At the MS0 level, the (110) facet of Ni3Y2 (Cmce) (8.8 Å thin film) shows a density of states within about 0.2 eV of the Fermi level of 0.790 states/eV per atom.